DFT results

Crystal  Space group  Functional  Mean atomic volume [Å^3/atom]
C3Ge2Si  Imm2, #44  GGA-PBEsol  11.7